First-principles data

compound, case, theory, remark, result
SiO2 in non-crystalline form, one H2 molecule, rev-vdW-DF2 on r2SCAN+rVV10 geometries, not checked against measurements; a learned potential made the glass, "solution energy at the lowest site (from the free gas, negative if bound, median over 5 cells) -0.14 eV"
sp²-bonded amorphous BN, one N2 molecule, r2SCAN+rVV10, "not checked against measurements; the glass is a bond-switching model; for the intact gas, which may also react with the glass", "solution energy at the lowest site (from the free gas, negative if bound, median over 5 cells) -0.30 eV; solution energy at the lowest site with zero-point energy (from the free gas, negative if bound, median over 5 cells) -0.27 eV"
TiSi2O6 in non-crystalline form, one H2 molecule, PBE0-D3(BJ) on r2SCAN+rVV10 geometries, not checked against measurements; a learned potential made the glass; in some cells counted from a lower form of the glass, "solution energy at the lowest site (from the free gas, negative if bound, median over 5 cells) -0.17 eV"
"a-SiOC (9 at.% C, H-free, Si42C10O64 supercell)", one triplet O2 molecule, rev-vdW-DF2 on r2SCAN+rVV10 geometries, not checked against measurements; the glass is a bond-switching model; the search can miss sites where the gas takes an electron or reacts, "solution energy at the lowest site (from the free gas, negative if bound, median over 5 cells) -0.25 eV"
amorphous Si36F8O68 representing fluorosilicate glass (SiOF) with 7 at.% F, one H2O molecule, r2SCAN on r2SCAN+rVV10 geometries, not checked against measurements; the glass is a bond-switching model, "solution energy at the lowest site (from the free gas, negative if bound, median over 5 cells) -0.37 eV"
borophosphosilicate glass with three B and two P to 14 Si (modelled as Si28B6P4O75), one HF molecule, PBE0-D3(BJ) on r2SCAN+rVV10 geometries, "not checked against measurements; the glass is a bond-switching model; for the intact gas, which may also react with the glass", "solution energy at the lowest site (from the free gas, negative if bound, median over 5 cells) -0.60 eV"
a-SiC:H with 42 at.% H (modeled as Si40C44H60), one CO molecule, r2SCAN+rVV10, "not checked against measurements; the glass is a bond-switching model; for the intact gas, which may also react with the glass", "solution energy at the lowest site (from the free gas, negative if bound, median over 5 cells) -0.09 eV; solution energy at the lowest site with zero-point energy (from the free gas, negative if bound, median over 5 cells) -0.05 eV"
Zr2Al2O7 in non-crystalline form, one He atom, rev-vdW-DF2 on r2SCAN+rVV10 geometries, not checked against measurements; a learned potential made the glass, "solution energy at the lowest site (from the free gas, negative if bound, median over 5 cells) 0.25 eV"